Simulation summary

## CaScAuTe3 [P2_1/m], (001) surface plane, d_slab = 9.6 Å
PET-MAD-S 1.6 (machine-learned potential) results
surface energy: 0.25 J/m2

## CuPtSb [Cmce], (001) surface plane, d_slab = 12.9 Å
vdW-DF3-opt2 results
remark: doubtful: it includes the strain energy of another functional's geometry
surface energy: 1.47 J/m2

## BaZnBiSb [I4/mmm], (100) surface plane, d_slab = 4.5 Å
HISS results
remark: doubtful: it includes the strain energy of another functional's geometry
surface energy: 0.43 J/m2

## Rb2LiAs [Cmcm], (010) surface plane, d_slab = 20.5 Å
r2SCAN results
remark: doubtful: it includes the strain energy of another functional's geometry
surface energy: 0.59 J/m2